Calculated properties

## hexagonal-diamond Ge (space group P63/mmc), +2.4% biaxial strain in the (0001) plane, other dimensions held
PBE results
E_strained − E_unstrained: 12.53 meV atom⁻¹
half-trace of the in-plane stress tensor (compression negative): 3.324 GPa

## ordered W0.5Mo0.5SSe (space group P-6m2, #187), -3% biaxial strain in the (0001) plane
rev-vdW-DF2 results
E_strained − E_unstrained: 28.88 meV atom⁻¹
half-trace of the in-plane stress tensor (compression negative): -8.319 GPa

## LaAgOS (space group P3m1), +1.6% biaxial strain in the (0001) plane
PBE results
E_strained − E_unstrained: 7.295 meV atom⁻¹
half-trace of the in-plane stress tensor (compression negative): 3.252 GPa

## SnCSi2O8 (space group C2), -2.25% biaxial strain in the (001) plane
MACE-MPA-0 (machine-learned potential) results
E_strained − E_unstrained: 2.027 meV atom⁻¹
half-trace of the in-plane stress tensor (compression negative): -1.171 GPa

## Bi3SbSe6, isolated sheet, +2% uniaxial strain in its plane, at right angles to a shortest lattice vector
PBEsol results
E_strained − E_unstrained: 2.132 meV atom⁻¹
uniaxial stress (tension positive): 1.214 N/m

## Zr3Ge3N8 (space group Imm2, #44), +1% uniaxial strain along [001]
PBE results
E_strained − E_unstrained: 0.550 meV atom⁻¹
uniaxial stress σ (positive in tension): 1.546 GPa

## LiC (space group Immm), +2.4% biaxial strain in the (001) plane, other dimensions held
CHGNet 0.3.0+D3(BJ) (machine-learned potential) results
E_strained − E_unstrained: 4.910 meV atom⁻¹
half-trace of the in-plane stress tensor (compression negative): 2.760 GPa

## WSSe, isolated sheet, -1% biaxial strain in its plane
GFN1-xTB (tight binding) results
E_strained − E_unstrained: 2.526 meV atom⁻¹
mean normal membrane stress (tension positive): -1.360 N/m

## Ir3Pt (space group Cmmm, #65), +0.8% uniaxial strain along [100]
PET-OMAD-S (machine-learned potential) results
E_strained − E_unstrained: 1.295 meV atom⁻¹
uniaxial stress σ (positive in tension): 3.634 GPa

## CsSnCl2Br perovskite (space group P4/mmm, #123), +1% biaxial strain in the (001) plane
r2SCAN results
E_strained − E_unstrained: 1.168 meV atom⁻¹
half-trace of the in-plane stress tensor (compression negative): 0.601 GPa

## Hf2Ni2Al (space group P4/mbm, #127), +0.8% biaxial strain in the (001) plane
PET-MAD-S 1.6 (machine-learned potential) results
E_strained − E_unstrained: 1.366 meV atom⁻¹
half-trace of the in-plane stress tensor (compression negative): 1.710 GPa

## tetragonal PbTiO3, +2% biaxial strain in the (001) plane
PET-OMat-S (machine-learned potential) results
remark: doubtful: it relaxed to a cell whose proportions differ from the given one's by over 8%
E_strained − E_unstrained: 5.201 meV atom⁻¹
half-trace of the in-plane stress tensor (compression negative): 2.802 GPa

## SnOS (space group P213), +2% uniaxial strain along [110]
PET-OMat-S (machine-learned potential) results
E_strained − E_unstrained: 0.928 meV atom⁻¹
uniaxial stress σ (positive in tension): 0.948 GPa

## ordered ScGa0.5Al0.5O3 (space group P-6m2, #187), -1.5% uniaxial strain along [1-100]
SevenNet-l3i5 (machine-learned potential) results
E_strained − E_unstrained: 1.497 meV atom⁻¹
uniaxial stress σ (positive in tension): -2.902 GPa

## Sc2InN3 (space group P4/mmm), +4.5% uniaxial strain along [001]
r2SCAN results
E_strained − E_unstrained: 17.19 meV atom⁻¹
uniaxial stress σ (positive in tension): 9.628 GPa

## RuFe2Pt (space group P4/mmm, #123), +0.5% biaxial strain in the (001) plane
PET-OMat-S (machine-learned potential) results
E_strained − E_unstrained: 0.365 meV atom⁻¹
half-trace of the in-plane stress tensor (compression negative): 0.883 GPa